First-principles data

crystal & symmetry & case & method & remark & result \\
\hline
rhombohedral CaLaAsSe & R3m & - & PBEsol & - & mean electron mass 0.31 m_e \\
Mo3VS3Se5 & P3m1 & Ti substituting for Mo (site 1 of 3), 1 in 9 & r²SCAN & - & density of states within about 0.4 eV of the Fermi level 0.309 states/eV per atom; spin polarisation near the Fermi level -5.88 %; largest spin moment on one atom 1.062 μB \\
Y2CuAl3 & Cm & (010) surface, 8.9 Å film & r²SCAN & - & work function 3.9 eV \\
tetragonal Au₂Sn & I4/mmm & (101) facet, 13.6 Å slab & LDA & - & density of states within about 0.2 eV of the Fermi level 0.344 states/eV per atom \\
MgVO3 & Cmcm & Ni substituting for V, 25% Ni & r²SCAN & doubtful & largest spin moment on one atom 1.849 μB \\
tetragonal CaRuRhAs₂ & I4̄m2 & (100) facet, 4.1 Å slab & MS-B86bl & doubtful & density of states within about 0.2 eV of the Fermi level 0.642 states/eV per atom \\
NbRuPt2 & P4/mmm & - & PBEsol+SOC & - & density of states within about 0.4 eV of the Fermi level 0.590 states/eV per atom \\
orthorhombic Ba₂HfZrF₁₂ & C222 & - & vdW-DF-cx & doubtful: it relaxed to a cell whose proportions differ from the given one's by over 8% & mean electron mass 5.90 m_e \\
trigonal Sr₃RhIn₃Sn₂ & P31m & neutral indium vacancy, periodic cell with 27 atoms & r²SCAN & doubtful: the average over energy may be far from the value at the Fermi level itself, and can even change the other way & density of states within about 0.4 eV of the Fermi level 0.502 states/eV per atom \\
Ta2NbWS8 & P-6m2 & neutral Nb-on-Ta antisite, 36-atom cell & mBEEF & - & density of states within about 0.4 eV of the Fermi level 0.494 states/eV per atom \\
ilmenite-type magnesium metasilicate & - & antimony dopant on a magnesium site, 1 in every 14 substituted & r2SCAN+rVV10 & - & net spin moment of the cell 1 μB; largest spin moment on one atom 0.214 μB \\
tetragonal Y₄ScSe₄ & I4/m & zirconium dopant on an yttrium site, 1 in every 16 substituted & HSE06 & - & substitution energy 1.3 eV \\
tetragonal Ba₂O & P4/nmm & (100) facet, 7.6 Å slab & r²SCAN & - & density of states within about 0.2 eV of the Fermi level 1.031 states/eV per atom \\
L10 CoPt & - & gold dopant on a cobalt site, 1 in every 16 substituted & r²SCAN & - & net spin moment of the cell 37.1 μB; largest spin moment on one atom 2.215 μB \\
hexagonal NbMo₃S₄Se₄ & P6̄m2 & neutral sulfur on the selenium site (next to 3 Mo), 36 atoms per supercell, pure elements as reference & r²SCAN & doubtful: it includes the strain energy of another functional's geometry & defect formation energy -0.4 eV \\
tetragonal Mn₄FeNi₁₅ & P4/mmm & - & PBEsol & - & elastic constant C13 164.6 GPa; elastic constant C33 301.1 GPa; elastic constant C44 153.2 GPa; largest spin moment on one atom 3.135 μB; Poisson's ratio (Hill average) 0.277 \\
TaNb2WS2O6 & Cm & - & PBEsol+DMFT & - & largest lasting moment of a d shell in the paramagnet 0.189 μB; largest instantaneous moment of a d shell 1.548 μB; mass enhancement of the quasiparticles 1.103 \\
orthorhombic USeTe & Pnma & - & PBEsol & - & lattice constant a 7.716 Å; lattice constant b 4.163 Å; lattice constant c 9.149 Å \\
orthorhombic SrPtGa₃ & Cmcm & (100) facet, 6.3 Å slab & HSEsol & - & calculated band gap 0.0 eV \\
trigonal FeCo₃Pd₂ & P3m1 & (112̄0) facet, 5.2 Å slab & PET-OMat-S (machine-learned potential) & - & surface energy 1.9 J/m2 \\
Y2PtSi & Amm2 & (010) surface, 4.0 Å film & HSE06 & - & calculated smallest direct gap 0.372 eV \\
rock salt lead selenide & Fm3̄m & calcium dopant on a lead site, 1 in every 16 substituted & r2SCAN+SOC & - & substitution energy -3.3 eV \\
orthorhombic SrZn₃ & Pmmn & - & r2SCAN+SOC & - & volume 22 Å³/atom \\
La2Ni4InGa3 & P-4m2 & neutral Ni-on-Ga antisite (4-fold site), 30-atom cell & LDA & - & density of states within about 0.4 eV of the Fermi level 0.785 states/eV per atom \\
Ca2MgRh2 & C2/m & - & HISS & - & density of states within about 0.4 eV of the Fermi level 0.281 states/eV per atom \\
LaAu3Al3 & - & (100) film, about 9 Å thick (on the ordered crystal's own axes), with In for the outermost Al & PBEsol & - & calculated band gap 0.0 eV \\
tetragonal Mg₃PtPd₂ & P4/mmm & (110) facet, 12.7 Å slab & HSE06 & doubtful: it includes the strain energy of another functional's geometry & surface energy 1.3 J/m2 \\
hexagonal zirconium diselenide (ZrSe₂) & P6₃mc & antimony dopant on a selenium site (site 2 of 2), 1 in every 16 substituted & LDA & doubtful & net spin moment of the cell 0.330 μB; largest spin moment on one atom 0.056 μB \\
tetragonal TaMo₂ & P4/mmm & (110) facet, 4.5 Å slab & LDA & doubtful: it includes the strain energy of another functional's geometry & surface energy 3.1 J/m2 \\
orthorhombic FeCoNi₄ & Pmm2 & (110) facet, 4.0 Å slab & PBEsol & - & net moment 1.2 μB/atom \\
hexagonal ScAuGa & P6₃/mmc & (112̄0) facet, 4.4 Å slab & PBEsol & - & density of states within about 0.2 eV of the Fermi level 0.992 states/eV per atom \\
tetragonal CaMo₂Ge₂C & P4/mmm & neutral molybdenum vacancy, 24 atoms per supercell, pure elements as reference & PBEsol & - & defect formation energy 2.9 eV \\